{"formula": "α-cristobalite SiO2(101) with 4.9 single silanols per nm²", "case": "band of the Hf-O stretch of OH bonded to Hf (mixed with the bend of OH bonded to Hf; the 2nd highest in wavenumber of 3 such; one mode per cell) at the reacting site after the step O-HfCl(OH)2* + H2O → O-Hf(OH)3* + HCl (earlier: HfCl4 binds at O-H and loses Cl as HCl, then H2O replaces the grafted group's Cl with OH, releasing HCl (twice)), 1.6 nm² cell", "xc": "rev-vdW-DF2", "remark": "not checked against measurements; the product may have lower forms", "infrared intensity (per cell, field normal to the surface) [km/mol]": 0.5}
{"formula": "non-crystalline Ga-Zn oxide of metal composition Ga:Zn = 2:1", "case": "Ga atom (bonded to 4 O; 2.91 Å from the defect) at an O vacancy with one H 3.0 Å away (charge -1; as H on metal; the missing O was bonded to 2 Ga and 2 Zn; the metals nearest to the vacant site are Ga at 1.1 Å, Ga at 1.7 Å, Zn at 2.5 Å, Ga at 3.2 Å and Zn at 3.4 Å)", "xc": "HSE06 on r2SCAN geometries", "remark": "such values missed their lab check; a learned potential made the glass; metals trap two of the electrons; includes a lasting rearrangement of the glass", "quadrupole coupling C_Q of ⁷¹Ga [MHz]": -10.8}
{"formula": "reaction Ru(EtCp)2* → Ru(cyclo[C(CH2CH3)CCHCHCH])(EtCp)* + H* on Ru(10-15) precovered with 11.8 H per nm²", "case": "A = 1.69 nm²", "xc": "optB88-vdW//rev-vdW-DF2", "remark": "the same calculation in rev-vdW-DF2 missed its lab check on clean surfaces' barriers; an adsorbate's ring lies on the surface, and has nearly left its metal; an adsorbed state may be short-lived", "activation barrier from the adsorbed reactant [eV]": 1.08}
{"formula": "2H-MoS2 (space group P63/mmc) with As replacing 1.56% of the S atoms (5.8×10²⁰ cm⁻³)", "case": "layered crystal in bulk form, neutral dopant superlattice, r2SCAN+rVV10 cell parameters of the undoped host, SOC excluded", "xc": "r2SCAN on r2SCAN+rVV10 geometries", "remark": "the same calculation in HSE06 missed its lab check", "optical effective mass (undoped host with as many holes in rigid bands) [m_e]": 0.845, "unscreened plasma energy (undoped host with as many holes in rigid bands) [eV]": 0.970}
{"formula": "pristine Al(111) after an uptake of 3.6 Cl atoms nm⁻²", "case": "recoil ejection of AlCl from the surface, kick along the outward normal to the group fragment of 1 Al and 1 Cl as a whole, which has 2 Al-Al and 2 Al-Cl bonds to the surface and whose Al lies 1.65 Å below the highest atom, 0.83 nm² cell at 0 K", "xc": "PBEsol on r2SCAN geometries", "remark": "the same calculation in r2SCAN missed its lab check on differences between elements' cohesive energies", "frozen-atom removal energy (to take neutral fragment of 1 Al and 1 Cl far away with every atom frozen) [eV]": 2.99}
{"formula": "H3O⁺-assisted cleavage of the Si–N bond by H3PO4 in water for the Si(CH3)2(NH2)-NHSiH3 cluster model of SiCN", "case": "reactants plus 3 explicit H2O, preformed etchant complex conc. 1 M, associative mechanism", "xc": "PBE0-D3(BJ)/SMD//B3LYP-D4", "remark": "this method missed its lab check; the vibrations don't confirm a saddle", "Gibbs energy of the first transition state relative to the separated reactants (Si-O forms, 25 °C) [kJ/mol]": -15.9}
{"formula": "Cu(111) clean surface", "case": "reaction NH3 → NH2* + H* (dissociative adsorption), surface supercell of 0.88 nm²", "xc": "rev-vdW-DF2//r2SCAN+rVV10", "remark": "r2SCAN+rVV10 missed its lab check on barriers", "activation barrier (from the adsorbed state) [eV]": 1.61, "transition-state energy (relative to the separated reactants) [eV]": 0.96, "reverse barrier [eV]": 0.88}
{"formula": "polar Pca2₁ Hf0.5Zr0.5O2 containing Tm on 6.25% of cation sites together with compensating O-site vacancies on 1.56% of O sites", "case": "0 GPa, Hf15Zr15Tm2O63 quasirandom supercell, single configuration", "xc": "r2SCAN+rVV10", "mean Born effective charge of Tm [e]": 3.90, "mean Born effective charge of Hf [e]": 5.21, "mean Born effective charge of Zr [e]": 5.29, "mean Born effective charge of O [e]": -2.63}
{"formula": "rupture of the Sc-N linkage in the Sc(OH)F(H2O)-NHSc(OH)2(H2O) cluster (a model of ScN) by H2O2 with its O-O bond intact, in water", "case": "3 additional explicit water molecules, 1 M etchant, pathway in which the metal first binds the incoming group", "xc": "ωB97M-V/SMD//B3LYP-D4", "remark": "this method missed its lab check; includes the metal's uptake of water; the metal may hold too few waters; forms with a further bridge, which can be much lower, were left out", "Gibbs energy of the reactant complex relative to the separated reactants (25 °C) [kJ/mol]": -75.1, "Gibbs energy of the first transition state relative to the separated reactants (Sc-O forms and H transfer, 25 °C) [kJ/mol]": -44.6, "Gibbs energy of the intermediate relative to the separated reactants (with the bond whole and a new group other than water on the metal, 25 °C) [kJ/mol]": -94.7, "Gibbs energy of the second transition state relative to the separated reactants (Sc-N breaks and H transfer, 25 °C) [kJ/mol]": -41.3, "Gibbs energy of the product complex relative to the separated reactants (25 °C) [kJ/mol]": -152.0}
{"formula": "polar orthorhombic (Pca21) Hf0.5Zr0.5O2 with Y on 12.5% of the cation sites and compensating vacancies on 3.12% of the O sites", "case": "clamped to the polar phase's (001) plane at +2% biaxial strain, in its own lowest orientation, one quasi-random Hf14Zr14Y4O62 cell", "xc": "DFT-r2SCAN", "remark": "not checked against measurements", "shortest edge of the pseudocubic cell [Å]": 5.037, "middle edge of the pseudocubic cell [Å]": 5.192, "longest edge of the pseudocubic cell [Å]": 5.378}
{"formula": "bare Pt(111) surface", "case": "ordered monolayer of the thiol C6H5F9S (R-SH → RS* + ½ H2, R = 1H,1H,2H,2H-perfluorohexyl), coverage 3.75 molecules nm⁻², 1 per surface cell", "xc": "BEEF-vdW on rev-vdW-DF2 geometries", "remark": "not checked against measurements", "reaction energy per molecule (from the uncoated surface and the gas, negative if favourable) [eV]": -1.54, "work function of the uncoated surface [eV]": 5.91}
{"formula": "clean monoclinic ZrO2(-111) slab", "case": "surface O atom (bonded to 2 Zr, and to Si of the adsorbate; level with the adsorbate-free surface's top heavy atom) beside intact adsorbed trisilylamine, 0.75 nm⁻² coverage", "xc": "r2SCAN+rVV10", "remark": "at best metastable, as a reacted form is lower", "shortest bond length O-Zr [Å]": 2.09, "longest bond length O-Zr [Å]": 2.20, "bond length O-Si (to the adsorbate) [Å]": 1.72}
{"formula": "non-crystalline In-Zn oxide of metal composition In:Zn = 1:3", "case": "O atom (bonded to 1 In and 3 Zn; to 2 In and 2 Zn without the defect; 3.70 Å from the defect) at an O vacancy holding one H (charge -1; as H on metal; the missing O was bonded to 1 In and 3 Zn; nearest metals Zn at 1.9 Å, Zn at 2.1 Å, Zn at 2.1 Å, In at 2.2 Å and Zn at 3.1 Å)", "xc": "LAK on r2SCAN geometries", "remark": "such values missed their lab check; a learned potential made the glass; it may ionize in a larger cell; metals trap two of the electrons, and in HSE06 such forms are almost never as stable as charge +1", "quadrupole coupling C_Q of ¹⁷O [MHz]": 3.51}
{"formula": "a free-standing (101) film of 2 cation layers cut from tetragonal (P42/nmc) Hf0.5Zr0.5O2", "case": "indexed on a 3.6 × 3.6 × 5.2 Å cell, Hf and Zr in alternate planes, with 4 × (O replaced by 2 F) on each face per 45 Å² cell", "xc": "r2SCAN+rVV10", "remark": "not checked against measurements; the film left that phase as it relaxed, and what it became depends on the search", "mean bond length of O bound to 3 cations (at the face with the higher vacuum level) [Å]": 2.09, "mean Bader charge of O bound to 3 cations (at the face with the higher vacuum level) [e]": -1.30}
{"formula": "4H-SiC", "sg": "P63mc", "case": "Al on Si's site next to Mg on Si's site, 4H polytype, charge 0, spin 3/2, on the hexagonal site of Si and the quasi-cubic site of Si, about Cs symmetry", "xc": "DD-PBE0 on HSE06 geometries", "remark": "such values missed their lab check; not corrected for spin contamination; values under 150 MHz may be the supercell's", "zero-field splitting D (spin-spin part only) [MHz]": 149, "size of the zero-field splitting E (spin-spin part only) [MHz]": 5}
{"formula": "polar orthorhombic (Pca21) HfO2 with Mg on 6.25% of the cation sites and Ta on 12.5% of the cation sites", "case": "stress-free, one quasi-random Hf26Ta4Mg2O64 cell, uniform polarization reversal with oxygen crossing the cation planes, through Pbcm", "xc": "DFT (LDA)", "remark": "not checked against measurements", "switching barrier [meV per formula unit]": 165.2, "energy of the reversed state relative to the start, with the dopants left in place [meV per formula unit]": 3.9, "spontaneous polarization (half the charge switched along c) [μC/cm²]": 69.3}
{"formula": "the reaction Co(CO)4* → Co(CO)3* + CO* on Co/Si-terminated CoSi(100) precovered with 20.5 Co per nm²", "case": "1.17 nm² cell", "xc": "RPBE//rev-vdW-DF2", "energy of the transition state relative to the gas-phase reactant [eV]": -2.20}
{"formula": "NbB2 (niobium diboride)", "sg": "P6/mmm, hexagonal", "case": "vacancy-mediated migration of Si, on the Nb sublattice, in a pair with one Nb vacancy", "xc": "RPBE on r2SCAN geometries", "remark": "not checked against measurements; a structure wasn't relaxed in its final electronic state", "solute-vacancy binding energy (positive if they attract) [eV]": 0.37}
{"formula": "tetragonal strontium titanate", "case": "W at the Ti position (WTi), charge +1, spin 1/2, about C1 symmetry, nucleus: Ti with 6 O at 1.89 to 2.00 Å, 3.92 Å from the atom with the most spin", "xc": "r2SCAN on HSE06 geometries", "remark": "not checked against measurements; some of the distortion may be the host's own", "quadrupole coupling eQVzz/h of ⁴⁷Ti [MHz]": 8.35}
{"formula": "zincblende indium phosphide", "sg": "F-43m, cubic", "case": "Se-Mg pair (SeP–MgIn), charge 0, atom: Mg with 3 P at 2.49 Å and 1 Se at 2.63 Å, part of the defect", "xc": "r2SCAN ΔSCF", "remark": "such values missed their lab check, which had only other elements; one k-point can split like atoms by about 0.3 eV; the frozen core may make Mg's shifts 10 to 20% too large", "core-level Mg 2p binding-energy shift (relative to Mg on In's site at charge -1) [eV]": 0.60, "initial-state part of the Mg 2p shift (relative to Mg on In's site at charge -1) [eV]": 0.56, "final-state (screening) part of the Mg 2p shift (relative to Mg on In's site at charge -1) [eV]": 0.04}
{"formula": "breaking of the Si-N bond of the SiN_x model cluster Si(NHSiH3)(NH2)2-NHSiH3 by the H3PO4/H3O⁺ pair in water", "case": "reactants plus 3 explicit H2O, preformed etchant complex conc. 1 M, associative mechanism", "xc": "ωB97M-V/SMD//B3LYP-D4", "remark": "this method missed its lab check; probably overstates the barrier, as another protonated group would leave first; ωB97M-V's Si-N barriers are far below those from measured etch rates", "gas-phase electronic part of the Gibbs energy barrier at 25 °C [kJ/mol]": 100.5, "continuum solvation part of the Gibbs energy barrier at 25 °C [kJ/mol]": -65.8, "zero-point part of the Gibbs energy barrier at 25 °C [kJ/mol]": -2.4, "thermal enthalpy part of the Gibbs energy barrier at 25 °C [kJ/mol]": -5.1, "entropic (-TΔS) part of the Gibbs energy barrier at 25 °C [kJ/mol]": 10.5}
{"formula": "Ir_i in amorphous Zn2SiO4", "case": "charge +3 e, most stable site in each amorphous cell, cell-averaged", "xc": "DFT-r2SCAN", "remark": "a learned potential made the glass", "Bader charge of Ir [e]": 1.33, "net spin moment [μB]": 1}
{"formula": "a single Mg adatom on Pd(111)", "xc": "DFT-PBEsol", "distance to the nearest Pd atom (at the easiest hop's saddle) [Å]": 2.46, "height above the clean surface's outermost atom (at the easiest hop's saddle) [Å]": 1.93, "Bader charge (at the easiest hop's saddle) [e]": 1.26, "magnitude of its Hirshfeld spin moment (at the easiest hop's saddle) [μB]": 0.00}
{"formula": "alpha-alumina", "sg": "R-3c, rhombohedral", "case": "Hf-Ca pair (HfAl–CaAl), charge -1, spin 1/2, about C3 symmetry, nucleus: Al with 6 O at 1.84 to 2.01 Å, 3.52 Å from the atom with the most spin, mean of 3 alike", "xc": "DFT-HSE06", "remark": "the isotropic part lacks core polarization", "principal ²⁷Al hyperfine value (smallest in size) [MHz]": 1.96, "principal ²⁷Al hyperfine value (middle in size) [MHz]": 2.15, "principal ²⁷Al hyperfine value (largest in size) [MHz]": 3.79}
{"formula": "dissociation of adsorbed HCOOH into adsorbed CHOH and O on C6H6-precovered Mo(321) (1.2 C6H6 per nm²)", "case": "A = 1.67 nm²", "xc": "harmonic transition-state theory on optB88-vdW//rev-vdW-DF2", "remark": "the same calculation in rev-vdW-DF2 missed its lab check on clean surfaces' barriers; any barrier to entering the layer is left out", "log10 of the reaction probability per collision from the gas (300 °C, if the layer doesn't block it)": 0.0}
{"formula": "a single Pb adatom on bare RuAl(110)", "xc": "rev-vdW-DF2", "remark": "the same calculation in r2SCAN+rVV10 missed its lab check on barriers", "hopping diffusion barrier in the easiest direction [eV]": 0.510, "hopping diffusion barrier in the second easiest direction [eV]": 0.521}
{"formula": "the gas-phase protolysis HfF4 + HBr → HfBrF3 + HF", "xc": "ωB97M-V//ωB97X-D3(BJ)", "Eckart tunneling factor at the highest transition state (100 °C)": 1, "Eckart tunneling factor at the highest transition state (200 °C)": 1, "Eckart tunneling factor at the highest transition state (300 °C)": 1, "Eckart tunneling factor at the highest transition state (400 °C)": 1}
{"formula": "monoclinic HfO2", "sg": "P21/c", "case": "Lu on Hf's site next to a vacancy of O, on the O site with 3 Hf neighbours at a mean 2.08 Å, net spin 0 μB at charge -1 and 1 μB at charge -2", "xc": "HISS", "remark": "the pair isn't bound at some charges; from an extrapolated curve; such values missed their lab check", "relaxation energy (charge -2, from the geometry of charge -1) [eV]": 0.80, "Huang Rhys factor (charge -2, from the geometry of charge -1)": 19}
{"formula": "amorphous In-Ga oxide (In:Ga = 3:1)", "case": "In atom (bonded to 6 O; 3.51 Å from the defect) at an O vacancy holding two H (charge 0; as two H on metals; the missing O was bonded to 2 In and 2 Ga; nearest metals Ga at 1.8 Å, In at 2.3 Å, Ga at 2.5 Å, In at 2.6 Å and Ga at 3.5 Å)", "xc": "LAK on r2SCAN geometries", "remark": "such values missed their lab check, which had only other elements; a learned potential made the glass", "quadrupole coupling C_Q of ¹¹⁵In [MHz]": -82}
{"formula": "amorphous SiO2 on amorphous InGaZnO4 (model 2)", "case": "Si atom (bonded to 3 O at 1.58 Å and 1 H at 1.61 Å; bonded to the added H; 5.1 Å into the amorphous SiO2 from the interface) at an O vacancy with added H (charge +1; 5.7 Å into the amorphous SiO2 from the interface) in a stack", "xc": "r2SCAN ΔSCF on HSE06 geometries", "remark": "atoms' shifts narrowly missed their lab check; one small model of the interface; a final state kept from drawing electrons into an empty level; the frozen core made Si's shifts 12% too large in test molecules", "core-level Si 2p binding-energy shift (relative to the mean line inside the amorphous SiO2 without the defect) [eV]": 1.44}
{"formula": "substitutional Ni on the Ti site at the coherent C54 TiSi2(001)/O-terminated α-quartz SiO2(0001) interface", "case": "on Ti site 1.3 Å from the interface plane, solute coverage 1 atom/0.59 nm², coincidence of 1:1 surface cells, twist angle 0.1°, in-plane strain in SiO2 of -2.9% and -3.4%, axes ordered a < b < c", "xc": "DFT-r2SCAN", "remark": "not checked against measurements; an idealized interface, with no sites tried inside the SiO2", "segregation energy from a substitutional site in bulk TiSi2 (negative if bound) [eV]": -1.38}
{"formula": "a shorted capacitor of polar (Pca21) HfO2 (001) between Mo(110) electrodes", "case": "8 cation planes thick, bcc Mo strained to fit the film, abrupt single-domain model, polarization counted from cubic fluorite, with 1/2 O added for each outermost cation at its top interface", "xc": "r2SCAN+rVV10", "remark": "not checked against measurements; such voltages were far off in lab checks, mostly with the wrong sign", "built-in voltage (top electron barrier minus bottom, at zero displacement field) [V]": -0.38}